{"formula": "tetragonal Zr₄In₂N", "sg": "I4₁/amd, #141", "case": "face: (0 0 1), rich: In", "xc": "DFT-r2SCAN", "E_surf of the energetically preferred (001) termination in the In-rich limit [J/m2]": 1.18, "work function of the most stable (001) termination in the In-rich limit [eV]": 3.88}